First-principles data

F on O's site in amorphous InGaZnO4 of low density (5.53 g/cm³), at an O site originally bonded to Ga at 1.86 Å, Zn at 1.96 Å, In at 2.11 Å, Fermi level at the conduction band minimum, against ½F2 and ½O2 by DD-PBE0 (remark: a learned potential made the glass; not checked against measurements; one site in one model) => charged-state formation energy (q = +1) -0.37 eV
quartz (SiO2) [P3_221], Bi_Si defect, net spin 0 μB at charge +1 and 1 μB at charge 0 by r2SCAN meta-GGA (remark: such barriers missed their lab check, and real ones can be far lower) => classical thermal barrier for hole capture from the 1D configuration-coordinate model, starting charge state 0 0.00 eV, Marcus barrier for hole capture in charge state 0 0.00 eV